{"formula": "ordered BaSi0.5Ge0.5O3", "sg": "P2_1, no. 4", "xc": "vdW-DF-cx", "remark": "doubtful: it includes the strain energy of another functional's geometry", "energy of mixing from BaGeO3 and BaSiO3 in the P212121 structure [meV/atom]": 4.060}